Q: What does HSE give for Si_Al in tetragonal Sc₉ZrAl₂ (space group P4/mmm) (1/4 substitution)?
A: The energy of substitution is -0.18 eV.

Task: estimate the HISS result for neutral v_Y (next to 7 Ag and 1 Ga) in rhombohedral Y₄Ag₃Ga (space group R-3m) (32-atom supercell).
Answer: N(E) within ~0.4 eV of EF 0.539 states/eV per atom

Task: estimate the GGA-PBEsol result for rhombohedral SrSnO₃(11-20) (space group R-3c) (5.8 Å thick film).
Answer: γ_surf 1.05 J/m^2

Task: estimate the r²SCAN+D3(BJ) result for monoclinic AlTe (space group C2/m).
Answer: cell volume per atom 31.3 Å3/atom

Q: What does HSE give for tetragonal AcCdPO (space group P4/nmm)?
A: The calculated Eg is 2.06 eV.

Q: What does HSE give for the (100) surface of Li3NbO4 (space group I4/mmm) (4.1 Å film)?
A: The γ_surf is 0.38 J/m^2.

Task: estimate the HSE result for tetragonal Mg₆AuZn(100) (space group I4/mmm) (6.8 Å thick film).
Answer: work function Φ 3.87 eV

Q: What does GGA-PBEsol give for the (11-20) surface of Ti4AlGeN2 (space group P-6m2) (7.4 Å film)?
A: The γ_surf is 2.33 J/m^2.

Q: What does PET-MAD-S 1.6 (machine-learned potential) give for the (100) surface of ScAl2Si (space group I-4m2) (7.7 Å film)?
A: The γ_surf is 1.30 J/m^2.

Task: estimate the GGA-PBEsol result for Al substituting for Si (next to 1 Ir, 7 Nb and 1 Si) in Nb2IrSi2 (space group C2/m) (1 in 12).
Answer: energy of substitution 0.87 eV

Task: estimate the evGW0@r²SCAN result for SnPbGeBr6 (space group P312).
Answer: calculated Eg 3.25 eV

Task: estimate the r²SCAN result for Nb_Mo (next to 4 Se and 2 Te) in a sheet of Mo₂VSe₅Te (1/6 substitution).
Answer: calculated energy gap between occupied and unoccupied states 0.187 eV

Task: estimate the rev-vdW-DF2 result for cubic TaMnFeSn (space group F-43m).
Answer: calculated energy gap between occupied and unoccupied states 0.193 eV

Task: estimate the HSE result for tetragonal ScGe(101) (space group I4₁/amd) (7.6 Å thick film) (remark: doubtful: it includes the strain energy of another functional's geometry).
Answer: γ_surf 1.42 J/m^2

Q: What does r²SCAN give for neutral v_Ta (next to 13 Ta and 1 Ti) in tetragonal Ti₂Ta₅ (space group I4/mmm) (supercell of 35 atoms, under tantalum-rich conditions)?
A: The formation energy is 2.55 eV.

Q: What does r²SCAN give for triclinic AlPTe₂Se₂ (space group P1)?
A: The isotropic shear modulus μ (Hill approximation) is 11.76 GPa, the isotropic Young's modulus in the Voigt–Reuss–Hill (VRH) scheme is 29.09 GPa, the ν (Hill average) is 0.236, the vL (polycrystal) is 2.830 km/s, the polycrystalline shear wave velocity is 1.663 km/s and the Debye characteristic temperature from elastic data is 175.3 K.